First-principles data

## LiAg2 (space group P2/m), (001) surface, 6.7 Å film
optB86b-vdW results
remark: doubtful
DOS within ~0.2 eV of E_F: 0.332 states/eV per atom

## Ga₂SeS, isolated sheet
r2SCAN results
lattice parameter a: 3.689 Å
mean NN distance: 2.401 Å
vertical distance between the top and bottom atoms: 4.652 Å
mean interatomic distance between selenium and its 3 nearest neighbouring atoms: 2.440 Å

## scandium indium oxide (ScInO₃) (space group #161)
LAK results
volume per atom: 13 Å^3/atom

## NaLiTaNbO₆ (space group #146)
PBEsol results
theoretical density: 5.870 g/cc
mean NN distance: 1.975 Å
lattice parameter a: 5.336 Å
unit cell dimension c: 13.76 Å
mean interatomic distance between lithium and its 6 nearest neighbouring atoms: 2.215 Å
mean interatomic distance between sodium and its 6 nearest neighbouring atoms: 2.414 Å

## AlBN₂ (space group #160)
rSCAN results
remark: doubtful: it includes the strain energy of another functional's geometry
formation energy from the elements: -1.1 eV atom⁻¹

## SiCO₄ (space group #20)
PBEsol results
conduction-band effective mass: 0.57 m₀

## wurtzite AlN (space group P63mc), (10-10) surface, 8.1 Å film
PBEsol results
calculated E_g^dir: 2.651 eV
measured: bulk AlN (wurtzite, P63mc): band gap = 6.0 eV (300 K)

## 3R-NbS2 (space group R3m)
rVV10 results
DOS within ~0.2 eV of E_F: 0.995 states/eV per atom
Fermi-surface average of v_F: 2.066 10⁵ m/s